Computed values

r²SCAN+rVV10 with HSE06 band edges gives the calcium self-interstitial (Ca_i) in SrCa2Te3 (Immm) (remark: further charges may be stable) a transition level above valence band (+2/+1) of 2.18 eV, a transition level below conduction band (+2/+1) of 0.15 eV, a transition level above valence band (+1/0) of 2.29 eV and a transition level below conduction band (+1/0) of 0.04 eV.
DD-RSH-CAM predicts that an oxygen-site vacancy (V_O) in Sr2HfO4 (I4_1/acd) (16d site (0, 0.25, 0.29)) (remark: further charges may be stable; The perfect crystal gains by a distortion that a defect or a carrier set off in another calculation, so it is probably unstable at 0 K, and these numbers are for the undistorted form) has a transition level above valence band (+2/+1) of 4.22 eV, a transition level below conduction band (+2/+1) of 2.65 eV, a transition level above valence band (+1/0) of 5.08 eV and a transition level below conduction band (+1/0) of 1.79 eV.
DD-RSH-CAM predicts that a sulfur-site vacancy (V_S) in Bi2OS2 (P4/nmm) (on the 2c site with fractional coordinates (0.25, 0.25, 0.81)) (remark: further charges may be stable) has a transition level above valence band (+2/+1) of 1.17 eV, a transition level below conduction band (+2/+1) of 0.00 eV, a transition level above valence band (+1/0) of 1.17 eV and a transition level below conduction band (+1/0) of 0.00 eV.
HSE06 hybrid DFT predicts that the oxygen self-interstitial (O_i) in P4ON6 (Pnnm) has a transition level above valence band (+1/0) of 1.51 eV, a transition level below conduction band (+1/0) of 4.51 eV, a transition level above valence band (0/-2) of 2.19 eV and a transition level below conduction band (0/-2) of 3.83 eV.
PBE0 gives Ag on Zn's site next to N on O's site in wurtzite ZnO (P63mc) (remark: at or just beyond a band edge in HSE06) a transition level above valence band (-1/-2) of 3.11 eV and a transition level below conduction band (-1/-2) of 0.10 eV.
DD-RSH-CAM gives substitutional nitrogen on the oxygen site (N_O) in AgAsTeO6 (P-31c) a transition level above valence band (0/-1) of 2.21 eV and a transition level below conduction band (0/-1) of 1.61 eV.
HSE06 hybrid DFT predicts that substitutional lithium on the magnesium site (Li_Mg) in MgCdTe2 (Pmc2_1) (remark: further charges may be stable) has a transition level above valence band (+1/-1) of 0.29 eV and a transition level below conduction band (+1/-1) of 2.13 eV.
r2SCAN meta-GGA predicts that a chlorine–sulfur defect pair (Cl_O–S_O) in beta-Ga2O3 (remark: Cl_O–S_O(+5) may not be converged) has a transition level above valence band (+5/+3) of 0.03 eV.